Calculated properties

r²SCAN predicts that rhombohedral ordered Ga0.25Al1.75O3 (R-3, no. 148) (remark: without LO-TO splitting) has a highest Γ-point phonon frequency of 802 cm-1.

r²SCAN gives corundum-type Mg4Ta2O9 a constant-volume temperature coefficient of the bandgap at 300 K of -0.81 meV/K, a fixed-lattice el-ph contribution to ΔEg(ZPR) of -701 meV and an electron-phonon renormalization of the band gap at 300 K (fixed lattice) of -816 meV.

r²SCAN predicts that hexagonal Nd2RhSi3 (P6/mmm, no. 191) has an unscreened plasma frequency of 3.0 eV, a ⟨v_F²⟩^(1/2) of 0.38 ×10⁶ m/s, a sum of the spin-up and spin-down DOS at the Fermi energy of 0.51 per eV per atom, an EPC constant λ of 0.47, a transport electron-phonon coupling constant of 0.46 and a median phonon energy weighted by α_tr²F(ω)/ω of 17 meV.

r²SCAN gives rhombohedral CaMg2WO6 (R3, no. 146) a powder d_eff of 2.60 pm/V, a largest second-harmonic generation d coefficient for all-parallel polarisations of 3.37 pm/V and a Miller's rule coefficient Δ of 0.115 pm/V.

r2SCAN+rVV10 predicts that FeTaTe3 (P21/m) has an avg. on-site spring constant k of Fe of 133 N/m, an avg. on-site spring constant k of Ta of 177 N/m and an avg. on-site spring constant k of Te of 124 N/m.

r²SCAN gives orthorhombic Sr3As4 (Fdd2, no. 43) a refractive index na (E ∥ a) of 3.419, a n (E ∥ b) of 2.997 and a refractive index for polarisation parallel to the c-axis of 2.903.

r²SCAN gives tetragonal Lu2MoO6 (I-42m, no. 121) a low-frequency dielectric constant of 12.

r²SCAN predicts that rhombohedral CaZrO3 (R3c, no. 161) (at 300 K) has a median mean free path of heat carriers of 44 nm, a median group speed of heat-conducting phonon modes of 3.8 km/s and a median phonon lifetime (heat-carrying modes) of 11 ps.

r²SCAN gives CaCu5-type YFe5 an rms vibrational amplitude of yttrium along a single axis at T = 0 K of 0.039 Å and an rms vibrational amplitude of iron along a single axis at T = 0 K of 0.044 Å.

HSE06 + spin-orbit coupling gives electrons in C2H18N8O8P2 (P-1) a Seebeck coefficient at 300 K and a carrier concentration of 1e+18 cm⁻³ of -471 uV/K, a Seebeck coefficient at 300 K and a carrier concentration of 1e+19 cm⁻³ of -278 uV/K, a Seebeck coefficient at 300 K and a carrier concentration of 1e+20 cm⁻³ of -114 uV/K and a Seebeck coefficient at 300 K and a carrier concentration of 1e+21 cm⁻³ of -44 uV/K.

r2SCAN + spin-orbit coupling predicts that hole transport in triclinic Na2CaP2O7 (P-1, no. 2) (remark: The holes are so heavy that they may hop rather than move in bands, which the calculation assumes) has a Seebeck coefficient at 900 K and a carrier concentration of 1e+18 cm⁻³ of 888 uV/K, a Seebeck coefficient at 900 K and a carrier concentration of 1e+19 cm⁻³ of 689 uV/K, a Seebeck coefficient at 900 K and a carrier concentration of 1e+20 cm⁻³ of 491 uV/K and a Seebeck coefficient at 900 K and a carrier concentration of 1e+21 cm⁻³ of 292 uV/K.

r²SCAN predicts that LiOsF6 (R-3) has a nearest-neighbour Os–F distance of 1.89 Å and a nearest-neighbour Li–F distance of 2.01 Å.